{"compound": "Li2GaAlS4", "space_group": "I-4", "method": "r²SCAN shifted to the HSE06 gap", "long-wavelength refractive index": 2.09, "ε_inf": 4.38, "refractive index at a wavelength of 589 nm": 2.16, "long-wavelength birefringence": 0.011, "Δn(589 nm)": 0.016, "constringence": 24}